Calculated properties

1. B2NP (P-4m2): GFN1-xTB (tight binding) volume 8.9 Å3/atom
2. ZrMoS4 (P-6m2): PBE+D3(BJ) volume 19.3 Å3/atom